DFT results

| compound | symmetry | method | cell volume per atom [Å³ per atom] |
|---|---|---|---|
| SnSi₂Ge₃ | F222 | PET-OMAD-S (machine-learned potential) | 23.4 |